First-principles data

* cubic SiC7 (#215), -1% biaxial strain in the (001) plane: non-SCC DFTB+LJ (tight binding) energy relative to the unstrained structure 3.567 meV atom⁻¹, direction-averaged in-plane stress σip (positive for tension) -7.999 GPa
* orthorhombic In4P3Sb (#38), +2.4% uniaxial strain along [010], other dimensions held: LDA energy relative to the unstrained structure 5.118 meV atom⁻¹, uniaxial stress σ (positive in tension) 2.483 GPa